hcp Ru(0001)/fcc Rh(111) interface, bottom layer first, strain at most 0.3%, close-packed rows parallel / RPBE (remark: the same calculation in r2SCAN missed its lab check; an idealized interface) / W_ad of the Ru/Rh interface with Ru below: 4.25 J m⁻²
the Al-terminated θ-CuAl2(110) / one sheet of h-BN / Al-terminated θ-CuAl2(110) junction, listed from the bottom up, matched at 1:4:1 surface cells, strained by up to 2.2%, each crystal's close-packed rows turned from the last one's by 28° then 28°, taking the sheet's zigzag rows / vdW-DF-cx (remark: the same calculation in r2SCAN missed its lab check; an idealized interface) / work of adhesion (between the h-BN and the upper CuAl2): 0.43 J/m²
(001)_fcc/(101̄0)_hcp interphase boundary between Cu and Ru, bottom-to-top order, 11:6 surface-cell match, maximum strain 1.8%, 18° twist between close-packed rows of successive crystals / DFT-r2SCAN (remark: this method missed its lab check; an idealized interface) / W_ad of the Cu/Ru interface with Cu below: 3.38 J m⁻²
fcc Rh(111)/TiN(001)/fcc Rh(111) junction with 4 atomic layers of rock-salt TiN, bottom/middle/top, surface cell ratio 16:11:16, ε_max = 1.6%, in-plane rotation of close-packed rows between adjacent crystals 4° (lower interface), 4° (upper interface), twin-related leads / RPBE (remark: the same calculation in r2SCAN missed its lab check; an idealized interface) / work of adhesion between the TiN and the upper Rh: 1.40 J m⁻²
hcp Ru(0001)/fcc Ir(111) interface, listed from the bottom up, strained by up to 0.3%, each crystal's close-packed rows turned from the last one's by 22° / RPBE (remark: the same calculation in r2SCAN missed its lab check; an idealized interface) / W_ad of the Ru/Ir interface with Ru below: 3.94 J m⁻²
the coincidence interface of Si-terminated CoSi2(111) with bcc Ta(110), matched at 5:8 surface cells, rotated by 24.7°, Ta strained by 0.5% and -1.5% / DFT-r2SCAN (remark: this method missed its lab check; an idealized interface) / adhesion work: 3.91 J m⁻²
CsCl-type RuAl(110) / C11b MoSi2(110) junction, bottom-to-top order, 11:8 surface-cell match, maximum strain 2.1%, 13° twist between close-packed rows of successive crystals / RPBE (remark: the same calculation in r2SCAN missed its lab check; an idealized interface) / work of adhesion of MoSi₂ on RuAl: 3.13 J m⁻²
hcp Ru(0001) / Ca-terminated CrB-type CaSi(010) junction, listed bottom to top, 6:2 surface-cell match, strain ≤ 2%, close-packed rows parallel / RPBE (remark: the same calculation in r2SCAN missed its lab check; an idealized interface; a lower structure may exist) / W_ad of the Ru/CaSi interface with Ru below: 1.97 J m⁻²
Mo(110)–Rh(111) contact (bcc Mo, fcc Rh), bottom-to-top order, 9:11 surface-cell match, maximum strain 2.2%, 5° twist between close-packed rows of successive crystals / DFT-PBEsol (remark: the same calculation in r2SCAN missed its lab check; an idealized interface) / W_ad of the Mo/Rh interface with Mo below: 5.41 J m⁻²
hcp Ru(0001) / L12 Al3Sc(111) junction, bottom-to-top order, 13:3 surface-cell match, maximum strain 1.3%, 16° twist between close-packed rows of successive crystals / DFT-r2SCAN (remark: this method missed its lab check; an idealized interface) / W_ad of the Ru/Al₃Sc interface with Ru below: 3.89 J m⁻²
Os2Al3-type Ru2Al3(110) / 4 atomic planes of hcp Ru(0001) / Os2Al3-type Ru2Al3(110) junction, films in order from the bottom, supercell of 3/15/3 surface cells, strained ≤ 2.3% to match, close-packed rows of each film at 25° then 25° to those of the film below / DFT-PBEsol (remark: the same calculation in r2SCAN missed its lab check; an idealized interface) / work of adhesion of the interface between Ru and the upper Ru₂Al₃: 4.25 J m⁻²
fcc Cu(111)/bcc Ta(110)/fcc Cu(111) sandwich with 7 atomic layers of Ta, stack listed bottom to top, 14:10:14 surface unit cells, maximum strain 2.1%, twist between close-packed rows of successive crystals 9° then 9°, leads aligned / DFT-r2SCAN (remark: this method missed its lab check; an idealized interface) / work of adhesion between the Ta and the upper Cu: 3.49 J m⁻²
fcc Ir(111) / 4 atomic planes of fcc Rh(111) / fcc Ir(111) junction, aligned leads, parallel close-packed directions, layers given bottom to top and strained no more than 0.8% / DFT-PBEsol (remark: the same calculation in r2SCAN missed its lab check; an idealized interface) / work of adhesion between the Rh and the upper Ir: 5.22 J m⁻²
rock-salt TiC(001) / hcp Ru(0001) junction, bottom-to-top order, 10:15 surface-cell match, maximum strain 1.3%, 4° twist between close-packed rows of successive crystals / DFT-PBEsol (remark: the same calculation in r2SCAN missed its lab check; an idealized interface) / work of adhesion W_ad of the TiC (lower)/Ru (upper) interface: 3.56 J m⁻²
bcc W(110) / C11b MoSi2(110) junction, bottom-to-top order, 10:4 surface-cell match, maximum strain 0.6%, 4° twist between close-packed rows of successive crystals / DFT-PBEsol (remark: the same calculation in r2SCAN missed its lab check; an idealized interface) / W_ad of the W/MoSi₂ interface with W below: 4.78 J m⁻²
Ir(111) under a methylated silica monolayer that faces it with 4 hydroxyl groups per Si8O12 cell, low-k dielectric model / rev-vdW-DF2 (remark: not checked against measurements; an idealized interface) / adhesion work: 0.226 J m⁻²